Computed values

Crystal & Space group & Functional & Result \\
\hline
HgCdTe2 (100) [zincblende (110)]/silicon (100), lattice match 4 & - & r²SCAN+rVV10 with HSE06 band edges & hole barrier from HgCdTe2 into Si -0.199 eV; electron barrier from Si into HgCdTe2 -0.883 eV \\
zirconium monotelluride (11-20) deposited on tungsten disilicide (001), lattice match 4 & - & r²SCAN+rVV10 & W_sep 2.26 J/m2; shortest nearest-neighbour distance across the interface 2.51 Å; work function of ZrTe minus that of WSi2 -0.942 eV \\
Fm-3m VH2(111) on C2/m Zn2V2O7(021) & - & r²SCAN+rVV10 & shortest nearest-neighbour distance across the interface 1.86 Å; interface dipole -1.11 eV \\
MnCo8 & I4/mmm & r2SCAN & compression modulus 195 GPa \\